Pb4SSe2Te [C2/m], +1.5% biaxial strain in the (001) plane, other dimensions held / PBEsol (remark: doubtful) / mean electron mass 0.12 electron masses
monoclinic C10H6B2F4N4 [C2/m] / r2SCAN+D3(BJ) / mean electron mass 3.49 electron masses
trigonal ordered Cd0.125Zn0.875S0.75Se0.25 [P3m1] / PBEsol / mean electron mass 0.15 electron masses
trigonal SnZr2S3Se3 [P3m1] / r2SCAN+rVV10 / mean electron mass 0.47 electron masses